Calculated properties

When the gas-phase reaction TiH(OMe)3 → TiH(OMe)2 + OMe is calculated with a collision-limit estimate on PBE0-D3(BJ) (remark: not checked against measurements), the log10 of an upper bound on the high-pressure rate constant in s⁻¹ (200 °C) is -25.3, the log10 of an upper bound on the high-pressure rate constant in s⁻¹ (300 °C) is -17.5 and the log10 of an upper bound on the high-pressure rate constant in s⁻¹ (400 °C) is -11.9.
When an extra Si atom adsorbed on the terminating Si layer of MnP-type PdSi(011) (unreconstructed surface, lowest-energy termination) is calculated with PBEsol + transition-state theory with r2SCAN vibrations (remark: the same calculation in r2SCAN missed its lab check on pure metals' adatoms; this ideal face wouldn't be stable in equilibrium), the log10 of the defect's own diffusion coefficient in cm²/s at 300 °C (along [100]) is -6.8, the log10 of the surface mass-transport diffusivity δD in cm³/s at 100 °C (along [100], stoichiometric crystal) is -20.6, the log10 of the surface mass-transport diffusivity δD in cm³/s at 300 °C (along [100], stoichiometric crystal) is -16.8 and the log10 of the surface mass-transport diffusivity δD in cm³/s at 400 °C (along [100], stoichiometric crystal) is -15.8.
When the point defect Co_{Ta} in hexagonal TaSi2 [P6222] is calculated with DFT-PBEsol (remark: not checked against measurements; it's magnetic in only some functionals), the formation energy relative to that of Co's most stable site (extreme Ta-rich limit, where a native defect costs no energy) is 2.98 eV, the formation energy relative to that of Co's most stable site (extreme Si-rich limit, where a native defect costs no energy) is 0.00 eV and the formation energy relative to that of Co's most stable site (chemical potentials midway between their two extremes) is 0.00 eV.
When an In atom (bonded to 6 O at 2.09 to 2.40 Å) in indium zinc oxide (amorphous, 1 In per 3 Zn) (quenched sample no. 1, free of defects) is calculated with HSE06 on r2SCAN geometries (remark: such values missed their lab check, which had only other elements; a learned potential made the glass), the quadrupole coupling C_Q of ¹¹⁵In is 298 MHz.
When the dissociation of adsorbed Al(CH3)F2 into adsorbed AlF2 and CH3 on the Al-terminated Al3Ti(110) surface is calculated with r2SCAN+rVV10//rev-vdW-DF2 (remark: the same calculation in rev-vdW-DF2 missed its lab check; the top lies below the separated reactants or products), the activation barrier from the adsorbed reactant is 0.53 eV and the energy of the transition state relative to the gas-phase reactant is -1.57 eV.
When random substitution of aluminum by nickel in cubic NiAl [Pm-3m] (Al-site fraction 12%, overall site fraction 6.1/100, no phonons, direction-averaged) is calculated with LDA + Kubo-Greenwood on PBEsol geometries (remark: not checked against measurements), the residual resistivity is 18.1 μΩ cm and the residual resistivity per defect concentration is 3.0 μΩ cm per % of sites.
When the gas-phase dipolar dissociation e⁻ + MnH(CO)5 → MnH(CO)4⁻ + CO⁺ + e⁻ is calculated with B2GP-PLYP-D3(BJ)//ωB97X-D3(BJ) (remark: not checked against measurements), the thermochemical threshold energy at 0 K is 13.44 eV.
We ran LDA on r2SCAN+rVV10 geometries on an unsupported (110) thin film of fluorite-structured CeO2 (Fm-3m) with 8 cation layers (4 H2O adsorbed on each surface per 42 Å² cell) (remark: the same calculation in r2SCAN+rVV10 missed its lab check) and found that its surface energy (mean of both faces, relative to the crystal and free H2O at 0 K) is -0.56 J/m² and its energy change from the bare film (per H2O taken up, negative if favorable) is -1.235 eV.